Simulation summary

| Crystal | Space group | System | Functional | Result |
|---|---|---|---|---|
| Cu3AsSe4 | I-42m | +5.4% shear strain between [100] and [001] | DFT-r2SCAN | average distance from each atom to its closest neighbor 2.383 angstrom; distance from copper to the closest atom in its first coordination shell 2.371 angstrom; maximum first-shell bond length around copper 2.417 angstrom |
| Ge3Sc2Se3Te3 | R3m | +3.6% biaxial strain in the (0001) plane | DFT (LDA) | density of electronic states g(E) within roughly 0.4 eV on either side of the Fermi level 0.296 states/eV per atom |